Calculated properties

DFT-HSE06 run on Al2PSb (space group I-42d), Se substituting for Sb, 1 in 10 finished: computed maximum gap around the Fermi energy = 1.753 eV, computed energy gap between occupied and unoccupied states = 0.000 eV
HSEsol run on orthorhombic Pb3SnSSe3 (space group Amm2), neutral Sn-site vacancy, supercell of 32 atoms (remark: doubtful: the cells may differ in a second way, such as a distortion that only some of them made, so their differences needn't come from the stated change) finished: computed maximum gap around the Fermi energy = 0.470 eV, computed energy gap between occupied and unoccupied states = 0.470 eV
HLE17 run on PdZnF4 (space group I-4) (remark: doubtful) finished: computed maximum gap around the Fermi energy = 2.639 eV
DFT-HSE06 run on tetragonal ordered Cd0.5Zn0.5S (space group P-4m2), neutral O in an interstitial position, supercell of 32 atoms finished: computed maximum gap around the Fermi energy = 2.377 eV, computed energy gap between occupied and unoccupied states = 2.377 eV